rhombohedral Fe2LaAlO6 in R3; DFT-PBEsol; total magnetic moment per atom 0.00 μ_B/atom
tetragonal SnNbPb2O6 in P4/mmm; DFT (LDA); mean atomic volume 13.2 Å³/atom
trigonal SnSi5C6 in P3m1, -2.4% biaxial strain parallel to (0001); GFN1-xTB (tight binding); mean atomic volume 11.1 Å³/atom
monoclinic AgPt in Pm, lattice parameters set to AuAg values; DFT-r2SCAN; theoretical band gap 0.00 eV
L10 AuAg in P4/mmm, +1.5% uniaxial strain along [100]; MACE-MPA-0 (machine-learned potential); lowest Γ-point phonon frequency excluding acoustic modes (imaginary reported as negative) 88.11 1/cm
tetragonal Ru4GeP in P4mm; DFT-PBEsol; formation energy from the elements -0.12 eV/atom
2H-SiC; GW (G₀W₀@PBE); theoretical band gap 3.11 eV [expt.: band gap = 3.3 eV (2H)]
NbVO4 in Cmmm; WC; total magnetic moment per atom 0.33 μ_B/atom